* PtZnO$_{2}$ (space group No. 129): HSE06@PBE theoretical band gap 2.1 eV
* ScAu$_{2}$FeO$_{4}$ (space group No. 12), -1% (001) biaxial strain: PBE net moment 0.0 μB per atom
* Sn$_{2}$PbSeTe$_{2}$ (space group No. 156): SevenNet-0 (machine-learned potential) elastic constant C44 13.18 GPa, Poisson's ratio (Hill average) 0.356, longitudinal speed of sound in a polycrystal 2.887 km/s, transverse speed of sound in a polycrystal 1.365 km/s, elastic Debye temperature 144.0 K
* Sn2GeSi (space group P-4m2): PBEsol (remark: without LO-TO splitting) top optical phonon 330 cm⁻¹